HSE06 ΔSCF on r²SCAN+rVV10 geometries run on amorphous SiO2 with a surface OH density of 4.1 nm⁻², surface Si atom (bonded to 3 O, and to O of the adsorbate; 1.8 Å below the adsorbate-free surface's top heavy atom) beside the adsorbed product of the step OH* + MeSO3H → O3SMe* + H2O, surface concentration Γ = 0.69 nm⁻² (remark: its lab check passed, but had no case like this; one small patch, and a learned potential made the glass; the surface is metastable, as it has a lower form; the product may have lower forms) finished: Si 2p3/2 core-electron binding energy (CEBE) from the adsorbate-free substrate's vacuum level on a scale anchored to one measured line = 109.42 eV, Si 2p3/2 core-level shift with respect to the substrate line = 0.51 eV
PBEsol ΔSCF on r²SCAN+rVV10 geometries run on H-covered Si(100)-p(2×1) with all dimers doubly occupied (one H per dimer Si), Si atom (in Cl3Si; bonded to 3 Cl, and to Si of the surface) of the adsorbed product of the step Si-H* + SiCl4 → Si-SiCl3* + HCl, surface concentration Γ = 0.85 nm⁻² (remark: its lab check passed, but had no case like this; the product may have lower forms) finished: Si 2p3/2 core-electron binding energy (CEBE) from the adsorbate-free substrate's vacuum level on a scale anchored to one measured line = 106.85 eV, Si 2p3/2 core-level shift with respect to the substrate line = 2.86 eV